First-principles data

compound; space group; case; theory; result; expt.
Ce2N2Te; P-3m1; temperature: 300; Boltzmann equation in PET-OMat, on a structure that the potential relaxed and DFT didn't; "wave-like tunneling fraction of κL at 300 K from the Boltzmann transport equation with a machine learning potential 1 %; 4ph share of the total scattering rate of heat-carrying phonons at 300 K (phonon BTE with an ML potential) 6 %; mean free path above which phonons carry half of the heat at 300 K (Boltzmann transport, machine-learned potential) 36.0 nm"; -
Sc2O3; R-3c; -; HSE06; calculated band-gap energy 6.0 eV; Sc2O3 (bixbyite, Ia-3): band gap = 6.3 eV
LiScIn2Cl6; Fm-3m; -; r2SCAN+rVV10; "crystallographic density Dx 3.36 g/cm^3; E_compound − E_competing phases 5 meV atom⁻¹; atomization energy per atom 3.74 eV/atom"; -
chalcopyrite MgGeAs2; -; -; r2SCAN with independent particles and r2SCAN's gap, where absorption reaches 1 per μm; photon energy at which the absorption coefficient reaches 1 μm⁻¹ 1.41 eV; -
Tl(CN)2; I41/a; -; HSE06; calculated direct band gap 6.21 eV; -
NbAs2S2; R-3m; -; r2SCAN+D3; V/N 21 Å3/atom; -
PbAs2O6; P-31m; -; a fit to the RPA's screening (on r2SCAN's bands); screening wave vector 1.38 Å⁻¹; -
KCu3Se2; C2/m; -; r2SCAN+rVV10; magnetic moment 0.0 μB per atom; -